Relaxed structures from a DFT study of the Ga vacancy at the P core of the 30° Shockley partial in GaP (F-43m)

They can include metastable forms and reference structures, such as a clean host or a free molecule. Learned potentials proposed many of the starting structures, and made any amorphous part.

The defect in the dipole's cell (Ga287P288, charge +1), relaxed in r2SCAN:
575
Lattice="20.6184 -18.908 0.9328 19.5518 18.908 -0.8187 0 0 15.4207" pbc="T T T"
P 12.018 9.049 -0.356
Ga 27.606 9.803 -0.26
P 16.496 5.872 -0.194
Ga 18.73 6.657 -0.153
Ga 25.417 6.669 -0.19
P 18.729 9.023 -0.163
P 25.396 9.019 -0.191
Ga 14.26 9.82 -0.237
Ga 20.957 9.811 -0.151
P 14.291 12.192 -0.211
Ga 23.255 3.527 -0.09
P 23.205 5.882 -0.141
P 20.977 12.175 -0.117
Ga 16.535 12.968 -0.134
Ga 23.202 12.964 -0.137
P 16.603 15.335 -0.051
P 23.245 15.326 -0.063
Ga 21.147 0.382 0.047
Ga 18.852 16.133 -0.021
P 11.986 -0.544 0.12
Ga 25.828 -2.755 0.235
Ga 12.416 -2.872 0.317
P 30.426 -3.46 0.387
Ga 10.301 -6.13 0.48
Ga 30.409 -5.859 0.476
P 10.309 -3.84 0.533
P 8.053 -6.772 0.596
Ga 5.909 -2.785 0.712
Ga 32.702 -2.779 0.776
P 6.039 -0.407 0.801
Ga 3.851 0.423 0.898
P 32.968 -0.405 1.101
P 39.653 -0.405 1.058
Ga 37.449 0.404 1.111
P 4.093 2.772 1.146
Ga 6.367 3.535 1.215
P 6.399 5.901 1.311
Ga 33.223 3.639 1.397
Ga 30.981 0.638 1.505
P 33.213 5.97 1.465
Ga 8.656 6.655 1.479
Ga 10.896 9.847 1.548
P 10.958 2.671 1.608
P 30.993 2.918 1.593
P 13.145 5.881 1.638
Ga 28.752 6.714 1.627
P 28.742 9.054 1.649
Ga 13.173 3.509 1.713
P 26.548 5.904 1.733
Ga 15.379 6.663 1.723
P 15.38 9.033 1.704
Ga 24.284 9.801 1.746
P 17.666 2.736 1.81
P 24.387 2.744 1.844
Ga 19.899 3.514 1.836
Ga 26.58 3.555 1.772
P 19.857 5.875 1.784
Ga 22.079 6.661 1.783
P 22.064 9.019 1.775
Ga 17.615 9.813 1.761
P 17.642 12.18 1.794
P 24.285 12.155 1.778
Ga 19.875 12.968 1.819
P 9.212 -0.681 1.874
P 15.456 -0.409 1.912
Ga 17.728 0.379 1.921
P 19.937 15.332 1.898
Ga 22.17 16.133 1.888
P 22.315 -0.405 1.973
P 28.988 -0.386 1.972
Ga 24.528 0.39 1.956
P 18.027 -16.138 2.108
Ga 20.26 -15.341 2.08
P 20.225 -3.542 2.1
Ga 15.733 -2.756 2.112
Ga 22.448 -2.762 2.107
P 20.308 -12.981 2.158
Ga 15.884 -12.168 2.211
Ga 22.544 -12.197 2.168
P 15.872 -9.82 2.243
P 22.557 -9.833 2.197
Ga 24.795 -9.054 2.24
Ga 18.095 -9.038 2.199
P 18.066 -6.683 2.183
P 24.784 -6.685 2.217
Ga 20.289 -5.9 2.167
P 13.546 -3.58 2.245
P 26.988 -3.528 2.204
Ga 11.272 0.371 2.156
Ga 13.601 -5.936 2.273
Ga 27.022 -5.902 2.288
Ga 29.234 -2.752 2.262
P 29.281 -9.865 2.384
Ga 11.42 -9.097 2.386
P 11.403 -6.761 2.428
P 31.533 -6.672 2.44
Ga 9.197 -2.978 2.409
Ga 6.948 -5.985 2.537
Ga 33.786 -5.926 2.639
P 6.965 -3.639 2.603
P 33.835 -3.55 2.716
Ga 7.214 0.375 2.706
Ga 36.104 -2.78 2.811
P 2.789 -0.406 2.839
Ga 0.58 0.403 2.898
P 36.28 -0.406 3.01
Ga 34.104 0.453 3.071
P 7.504 2.704 3.142
P 34.256 2.801 3.31
P 9.772 5.835 3.448
Ga 32.108 6.714 3.425
Ga 9.787 3.442 3.466
P 29.876 5.97 3.546
Ga 12.01 6.654 3.545
P 12.014 9.04 3.502
Ga 29.844 3.643 3.551
Ga 14.255 9.82 3.62
Ga 27.625 9.824 3.59
P 14.281 12.196 3.646
P 14.333 2.737 3.681
P 27.69 2.781 3.716
Ga 16.562 3.524 3.735
P 16.514 5.886 3.669
P 23.21 5.886 3.71
Ga 18.743 6.666 3.707
Ga 25.423 6.681 3.665
P 18.733 9.029 3.692
P 25.408 9.033 3.663
Ga 20.96 9.814 3.706
P 20.979 12.177 3.738
Ga 16.526 12.968 3.721
Ga 23.203 12.965 3.721
P 21.044 2.739 3.773
Ga 23.255 3.53 3.761
P 16.584 15.336 3.804
P 23.258 15.329 3.794
Ga 18.83 16.131 3.833
P 18.931 -0.402 3.854
P 25.647 -0.405 3.914
Ga 14.468 0.387 3.918
Ga 21.152 0.383 3.864
Ga 27.826 0.442 3.872
P 21.353 -16.139 4
Ga 23.597 -15.345 4.014
P 16.878 -3.543 4.037
Ga 19.089 -2.756 4.01
Ga 16.94 -15.33 4.052
P 16.97 -12.974 4.127
P 23.652 -12.984 4.097
Ga 19.2 -12.188 4.093
P 19.204 -9.829 4.123
Ga 21.434 -9.046 4.12
P 21.413 -6.684 4.102
Ga 16.945 -5.902 4.108
Ga 23.644 -5.907 4.128
P 23.59 -3.544 4.057
Ga 25.82 -2.764 4.098
P 12.258 -0.432 4.124
Ga 25.898 -12.207 4.161
P 25.918 -9.837 4.182
Ga 14.762 -9.055 4.187
P 14.734 -6.705 4.183
P 28.165 -6.674 4.244
Ga 12.441 -2.787 4.174
P 12.548 -9.861 4.28
Ga 28.162 -9.058 4.286
Ga 30.408 -5.872 4.339
P 30.425 -3.473 4.263
P 8.062 -6.736 4.449
Ga 10.27 -5.939 4.353
P 10.24 -3.564 4.403
Ga 5.938 -2.801 4.571
Ga 32.701 -2.772 4.644
P 6.174 -0.433 4.682
Ga 3.946 0.397 4.765
P 39.59 -0.405 4.907
P 32.945 -0.396 4.975
Ga 37.386 0.407 4.968
P 4.098 2.76 4.999
Ga 6.36 3.529 5.064
P 6.398 5.898 5.158
Ga 33.215 3.634 5.282
P 33.21 5.966 5.341
Ga 8.65 6.656 5.34
Ga 10.895 9.849 5.406
Ga 30.961 0.639 5.458
P 10.938 2.672 5.502
P 30.983 2.921 5.477
P 13.144 5.874 5.503
Ga 28.747 6.725 5.492
P 28.744 9.064 5.5
Ga 13.187 3.5 5.584
Ga 26.564 3.562 5.648
P 19.875 5.888 5.64
P 26.543 5.911 5.589
Ga 15.383 6.664 5.582
Ga 22.094 6.67 5.639
P 15.38 9.033 5.559
P 22.073 9.027 5.63
Ga 17.616 9.814 5.616
Ga 24.292 9.808 5.601
P 17.64 12.18 5.646
P 24.292 12.161 5.636
P 17.716 2.746 5.676
P 24.373 2.746 5.698
Ga 19.932 3.53 5.697
Ga 19.873 12.968 5.672
P 19.93 15.331 5.744
Ga 22.159 16.136 5.735
P 15.676 -0.41 5.805
P 22.279 -0.406 5.817
P 28.961 -0.392 5.844
Ga 17.868 0.39 5.796
Ga 24.483 0.39 5.812
Ga 20.245 -15.34 5.936
P 18.009 -16.138 5.967
P 20.299 -12.98 6.013
Ga 22.534 -12.191 6.023
P 18.062 -6.682 6.04
Ga 20.285 -5.9 6.022
P 20.219 -3.541 5.953
Ga 15.779 -2.764 5.969
Ga 22.439 -2.762 5.961
Ga 15.883 -12.173 6.075
P 15.873 -9.824 6.107
P 22.551 -9.829 6.052
Ga 24.789 -9.051 6.097
Ga 18.094 -9.039 6.056
P 24.778 -6.684 6.073
Ga 13.622 -5.93 6.119
Ga 27.015 -5.9 6.145
P 13.582 -3.577 6.069
P 26.978 -3.528 6.065
Ga 29.224 -2.756 6.136
Ga 11.181 0.374 6.093
P 29.28 -9.866 6.238
Ga 11.422 -9.09 6.21
P 11.417 -6.751 6.224
P 31.532 -6.672 6.301
Ga 6.955 -5.975 6.399
Ga 9.169 -2.894 6.428
Ga 33.782 -5.912 6.5
P 6.959 -3.631 6.486
P 33.826 -3.535 6.589
Ga 36.097 -2.772 6.673
P 2.765 -0.401 6.66
Ga 0.565 0.406 6.717
Ga 7.1 0.41 6.718
P 36.255 -0.401 6.885
Ga 34.056 0.44 7.008
P 7.473 2.741 7.012
P 9.17 -0.599 7.092
P 34.246 2.793 7.187
P 9.765 5.85 7.305
Ga 32.09 6.739 7.293
Ga 9.778 3.459 7.366
Ga 29.842 3.642 7.448
P 29.864 5.978 7.405
Ga 12.008 6.663 7.406
P 12.015 9.047 7.357
Ga 27.622 9.827 7.444
P 14.368 2.742 7.535
P 16.528 5.897 7.523
Ga 25.426 6.682 7.528
P 18.738 9.036 7.548
P 25.409 9.033 7.519
Ga 14.258 9.824 7.474
P 14.289 12.197 7.496
P 21.056 2.743 7.64
P 27.679 2.78 7.569
Ga 16.585 3.538 7.586
Ga 23.264 3.534 7.628
P 23.214 5.89 7.569
Ga 18.754 6.675 7.562
Ga 20.964 9.817 7.561
P 20.975 12.178 7.593
Ga 16.534 12.971 7.575
Ga 23.197 12.963 7.575
P 23.227 15.322 7.648
Ga 14.626 0.394 7.738
Ga 21.176 0.386 7.747
Ga 27.78 0.433 7.728
P 16.601 15.336 7.653
Ga 18.849 16.136 7.69
P 21.348 -16.138 7.847
P 18.971 -0.399 7.755
P 25.601 -0.402 7.755
Ga 16.925 -15.335 7.917
Ga 23.591 -15.341 7.861
P 23.648 -12.981 7.945
P 16.889 -3.546 7.907
P 23.577 -3.545 7.912
Ga 19.098 -2.755 7.875
P 12.475 -0.432 7.879
P 16.969 -12.977 7.989
Ga 19.197 -12.19 7.952
Ga 25.894 -12.209 8.012
P 19.203 -9.83 7.98
P 25.916 -9.837 8.033
Ga 14.754 -9.045 8.046
Ga 21.432 -9.047 7.978
P 14.73 -6.695 8.044
P 21.408 -6.686 7.959
Ga 16.945 -5.901 7.971
Ga 23.638 -5.907 7.985
Ga 12.507 -2.794 8.014
Ga 25.802 -2.758 7.956
P 12.53 -9.823 8.139
Ga 28.157 -9.047 8.136
P 28.163 -6.667 8.096
P 30.427 -3.462 8.124
Ga 10.324 -6.053 8.188
Ga 30.406 -5.856 8.195
P 10.36 -3.742 8.215
P 8.078 -6.743 8.298
Ga 5.881 -2.782 8.425
Ga 32.7 -2.707 8.519
P 5.932 -0.409 8.57
Ga 3.786 0.428 8.643
P 39.648 -0.403 8.765
Ga 37.441 0.402 8.809
P 32.855 -0.35 8.894
P 4.072 2.778 8.856
Ga 6.347 3.547 8.932
P 6.389 5.914 9.017
Ga 33.167 3.617 9.149
P 33.206 5.957 9.19
Ga 8.641 6.686 9.189
P 10.978 2.693 9.34
P 30.953 2.892 9.333
Ga 28.743 6.75 9.345
Ga 10.895 9.861 9.258
P 9.26 -0.589 9.353
Ga 13.198 3.524 9.426
P 13.157 5.895 9.351
P 26.548 5.911 9.449
Ga 15.389 6.677 9.435
P 15.387 9.044 9.413
P 28.742 9.087 9.359
P 17.713 2.75 9.54
Ga 26.584 3.555 9.518
P 19.877 5.892 9.498
Ga 22.096 6.675 9.497
P 22.079 9.034 9.486
Ga 17.622 9.822 9.472
Ga 24.298 9.819 9.456
P 17.647 12.188 9.504
P 24.304 12.174 9.485
Ga 19.88 12.974 9.531
P 28.874 -0.392 9.638
P 24.385 2.749 9.563
Ga 19.929 3.533 9.557
P 19.942 15.337 9.61
Ga 22.178 16.138 9.606
P 15.666 -0.397 9.706
P 22.292 -0.404 9.697
Ga 17.857 0.394 9.681
Ga 24.493 0.392 9.682
P 18.02 -16.141 9.819
Ga 20.25 -15.342 9.791
P 20.22 -3.542 9.819
Ga 22.439 -2.762 9.824
Ga 15.774 -2.749 9.831
Ga 11.376 0.362 9.8
P 20.304 -12.982 9.869
Ga 15.873 -12.173 9.931
Ga 22.539 -12.197 9.881
P 22.552 -9.834 9.908
Ga 18.093 -9.039 9.913
P 18.064 -6.684 9.899
P 24.773 -6.689 9.928
Ga 20.285 -5.901 9.881
P 13.582 -3.56 9.95
P 26.962 -3.538 9.917
Ga 30.931 0.631 9.941
P 15.871 -9.823 9.961
Ga 24.788 -9.055 9.952
Ga 13.619 -5.906 9.982
Ga 27.008 -5.903 9.999
Ga 29.191 -2.721 9.967
P 29.276 -9.843 10.085
Ga 11.419 -9.06 10.097
P 11.411 -6.716 10.135
Ga 9.211 -2.865 10.067
P 31.537 -6.663 10.151
Ga 6.968 -5.954 10.24
Ga 33.79 -5.914 10.347
P 6.996 -3.606 10.294
P 33.849 -3.546 10.424
Ga 7.276 0.414 10.357
Ga 36.118 -2.777 10.522
P 2.785 -0.403 10.59
Ga 0.577 0.405 10.624
P 36.343 -0.415 10.718
Ga 34.156 0.376 10.791
P 7.534 2.74 10.825
P 34.259 2.759 11.021
P 9.766 5.885 11.127
Ga 32.098 6.731 11.135
Ga 9.835 3.501 11.232
P 12.019 9.059 11.207
Ga 29.875 3.706 11.269
P 29.858 6.023 11.259
Ga 12.005 6.678 11.25
Ga 14.26 9.827 11.328
Ga 27.63 9.853 11.304
P 14.328 2.738 11.385
P 27.721 2.763 11.425
Ga 16.545 3.527 11.437
P 16.519 5.893 11.377
P 23.218 5.894 11.426
Ga 18.746 6.674 11.416
Ga 25.43 6.693 11.381
P 18.741 9.039 11.403
P 25.417 9.049 11.375
Ga 20.969 9.825 11.416
P 14.29 12.198 11.351
P 20.995 12.19 11.449
Ga 16.533 12.969 11.433
Ga 23.224 12.983 11.43
P 21.054 2.744 11.5
Ga 23.264 3.535 11.484
P 16.596 15.333 11.515
P 23.3 15.349 11.504
Ga 18.84 16.131 11.548
P 18.966 -0.4 11.628
P 25.599 -0.404 11.635
Ga 14.389 0.362 11.555
Ga 21.175 0.387 11.619
Ga 27.788 0.385 11.579
P 21.35 -16.136 11.71
Ga 23.593 -15.342 11.725
Ga 19.093 -2.756 11.738
Ga 16.919 -15.339 11.763
P 16.971 -12.979 11.839
P 23.653 -12.98 11.81
Ga 19.197 -12.19 11.805
P 19.203 -9.83 11.836
Ga 21.432 -9.048 11.834
P 21.409 -6.687 11.817
Ga 16.947 -5.897 11.828
Ga 23.639 -5.91 11.842
P 16.883 -3.543 11.77
P 23.579 -3.549 11.773
Ga 25.803 -2.758 11.811
Ga 12.468 -2.632 11.833
Ga 25.899 -12.201 11.874
P 25.92 -9.831 11.892
Ga 14.761 -9.039 11.9
P 14.734 -6.69 11.898
P 28.171 -6.663 11.949
P 12.198 -0.32 11.883
P 12.55 -9.843 11.985
Ga 28.164 -9.046 11.996
Ga 30.412 -5.84 12.041
P 30.441 -3.443 11.954
Ga 10.274 -5.862 12.051
P 10.267 -3.475 12.077
P 8.077 -6.704 12.156
Ga 5.994 -2.771 12.276
Ga 32.737 -2.742 12.352
P 6.32 -0.41 12.396
Ga 31.013 0.626 12.442
Ga 4.027 0.399 12.489
P 39.615 -0.408 12.632
P 33.069 -0.411 12.732
Ga 37.424 0.406 12.677
P 4.116 2.764 12.703
Ga 6.378 3.528 12.747
P 6.411 5.9 12.865
Ga 33.198 3.625 12.966
P 33.217 5.963 13.037
Ga 8.665 6.667 13.042
P 10.883 2.525 13.1
P 31.001 2.873 13.135
Ga 10.897 9.858 13.112
Ga 13.029 3.481 13.216
P 13.132 5.871 13.193
Ga 28.743 6.744 13.203
P 28.74 9.08 13.217
Ga 26.588 3.551 13.332
P 26.547 5.907 13.301
Ga 15.363 6.659 13.281
Ga 22.091 6.674 13.35
P 15.38 9.032 13.267
P 22.079 9.035 13.34
Ga 17.615 9.814 13.326
Ga 24.3 9.824 13.311
P 24.315 12.186 13.347
P 17.689 2.742 13.385
P 24.388 2.747 13.417
Ga 19.912 3.525 13.409
P 19.869 5.886 13.352
P 17.646 12.181 13.358
Ga 19.88 12.97 13.382
Ga 22.182 16.137 13.442
P 15.579 -0.414 13.496
P 29.077 -0.338 13.477
Ga 17.797 0.387 13.524
Ga 24.499 0.391 13.549
P 19.946 15.334 13.456
Ga 20.249 -15.337 13.647
P 22.295 -0.405 13.567
P 18.019 -16.137 13.672
P 20.305 -12.978 13.724
Ga 22.539 -12.19 13.736
Ga 20.286 -5.901 13.739
P 20.222 -3.543 13.677
Ga 15.737 -2.763 13.686
Ga 22.442 -2.762 13.682
Ga 15.881 -12.168 13.78
P 15.873 -9.819 13.816
P 22.557 -9.828 13.764
Ga 18.095 -9.036 13.769
Ga 24.795 -9.049 13.809
P 18.063 -6.681 13.758
P 24.786 -6.681 13.783
Ga 13.606 -5.9 13.822
P 13.532 -3.549 13.766
P 26.993 -3.519 13.764
Ga 29.226 -2.687 13.799
P 29.283 -9.855 13.947
Ga 11.418 -9.075 13.908
P 11.405 -6.737 13.917
Ga 27.023 -5.891 13.851
P 31.536 -6.663 14.003
Ga 6.986 -5.938 14.111
Ga 33.791 -5.926 14.206
P 7.028 -3.574 14.201
Ga 9.266 -2.833 14.155
P 33.849 -3.558 14.285
Ga 36.114 -2.776 14.384
P 2.802 -0.4 14.363
Ga 0.59 0.408 14.433
Ga 7.329 0.459 14.424
P 36.327 -0.41 14.602
Ga 34.154 0.436 14.643
P 7.516 2.779 14.706
P 34.268 2.79 14.868
Ga 9.841 3.453 14.919
P 9.777 5.849 15.01
Ga 32.098 6.742 14.977
P 9.588 -0.577 15.072
Ga 29.877 3.63 15.06
P 29.877 5.968 15.102
Ga 12.008 6.664 15.095
P 14.255 2.745 15.191
Ga 14.323 0.4 15.299
P 21.042 2.737 15.349
P 27.711 2.782 15.271
Ga 16.513 3.503 15.277
Ga 27.882 0.436 15.364
P 18.926 -0.404 15.467
P 25.683 -0.396 15.473
P 21.362 -16.136 15.558
Ga 16.939 -15.33 15.618
Ga 23.609 -15.346 15.569
P 16.866 -3.543 15.619
P 23.598 -3.541 15.625
Ga 19.08 -2.759 15.587
P 16.976 -12.974 15.692
P 23.658 -12.984 15.656
Ga 19.202 -12.187 15.66
Ga 25.907 -12.216 15.719
P 19.209 -9.828 15.69
P 25.923 -9.841 15.746
Ga 14.75 -9.039 15.75
Ga 21.438 -9.044 15.689
P 14.716 -6.686 15.747
P 21.418 -6.683 15.671
Ga 16.935 -5.899 15.683
Ga 23.649 -5.904 15.695
P 12.529 -9.822 15.837
P 28.168 -6.67 15.805
Ga 28.165 -9.055 15.85
